First-principles data

Within PET-OMAD-S (machine-learned potential), Ta2NbRu (P4/mmm) (-2.25% biaxial strain in the (100) plane) (remark: without LO-TO splitting) is found to have a highest Γ-point phonon frequency of 256 cm^-1.

In2GaAlAs4 (R3m) was studied in GGA-PBEsol, where its mean atomic volume equals 25.4 A^3/atom.

ordered AlP0.5As0.5 (R-3m) (+2.4% biaxial strain in the (0001) plane, other dimensions held) was studied in rVV10, where its calculated electronic band gap equals 0.00 eV.

Within GGA-PBEsol, Ta2O5 (Cmmm) (+5.4% shear strain between [100] and [010]) (remark: without LO-TO splitting) is found to have a highest Γ-point phonon frequency of 849 cm^-1.

Within BEEF-vdW, MgGa2GeN4 (I-42m) (-1% uniaxial strain along [001]) (remark: without LO-TO splitting) is found to have a highest Γ-point phonon frequency of 679 cm^-1.

Mg5Zn2O7 (I4/mmm) (at 5 GPa) was studied in r²SCAN, where its mean atomic volume equals 9.2 A^3/atom.

GaAlSSe2 (Cc) was studied in OFR2, where its calculated electronic band gap equals 2.35 eV.

LiLu2AuO2Te2 (P-4m2) was studied in TASK, where its electron effective mass m* equals 0.67 m_e.